DFT results

crystal; system; method; remark; Hf Bader charge [e]; total Bader charge of the ligands [e]; distance the Hf atom is displaced outwards [Å]; shortest Hf–surface bond length [Å]; number of unbroken bonds between the Hf atom and the surface
chlorinated monoclinic HfO2(-111), with 9.2 Cl per nm²; top Hf atom (originally bonded to 4 O and 3 Cl) carrying 1 hfac (the surface has 1 Cl fewer), 1.31 nm² cell; r2SCAN+rVV10; includes the strain of a crowded layer; 2.61; -0.71; 2.66; 2.01; 3